Calculated properties

| formula | space group | case | method | theoretical bandgap energy [eV] |
|---|---|---|---|---|
| ScY3C2Se2 | P3m1, No. 156 | (11-20) slab, 7.3 Å film | HSE06 | 1.74 |
| Ag-Al compound AgAl | P63/m, No. 176 | (0001) slab, 9.4 Å film | SCAN+rVV10 | 0.00 |
| CrPdAs | Pnma | (010) surface, 5.7 Å film | r²SCAN | 0.00 |
| Ag-Cu-Sn compound AgCu2Sn4 | - | (10-11) thin film, about 7 Å thick (on the ordered crystal's own axes), with Al for the outermost Sn | r²SCAN | 0.00 |
| Sr2Pd2Ga | Fdd2 | - | HSE06 | 0.00 |
| nickel germanide Ni3Ge2 | Pmma, No. 51 | - | PBEsol | 0.00 |
| aluminum(II) oxide | Immm, No. 71 | - | HSE06 | 2.99 |
| SnGeS2Se2 | Cm | - | HSE06+D3 | 1.18 |
| ruthenium nickel silicide RuNi3Si2 | Pmc21, No. 26 | - | r²SCAN | 0.00 |
| Ba-In-Bi compound BaIn3Bi2 | C2/m, No. 12 | (1 1 0) slab, 5.3 Å film | HSE06 | 0.00 |
| Y2C | - | (001) film, about 8 Å thick, with Lu for the outermost Y | HSE06 | 0.00 |
| LaIr2GeP | P4/nmm | (100) surface, 8.3 Å film | HSE06 | 0.00 |
| SrHN | I4mm, No. 107 | - | r²SCAN | 2.28 |
| AsSeCl | C2/m, No. 12 | two-dimensional (2D) nanosheet, 1 layer | EV93 | 1.38 |
| zirconium nickel silicide Zr3Ni4Si2 | P-62m, No. 189 | - | r²SCAN | 0.00 |
| Ti-Ta-Ru-Al compound TiTaRuAl5 | P4/mmm, No. 123 | - | SOGGA | 0.00 |